{"formula": "hydroxylated m-HfO₂(1̄11) slab with 2.3 singly coordinated and 2.3 bridge-bonded OH groups per nm² of surface", "case": "surface Hf atom (bonded to 6 O, and to O of the adsorbate; 1.9 Å below the adsorbate-free surface's top heavy atom; one of 2 alike) beside intact adsorbed CoCp(CO)2, coverage 0.76 × 10¹⁴ cm⁻²", "xc": "r2SCAN on r2SCAN+rVV10 geometries", "remark": "a bond of the surface opens; less sure, as electrons probably drifted into a level that the hole pulls down", "Bader atomic charge q(Hf) in the core-hole final state, hole charge counted [e]": 2.79}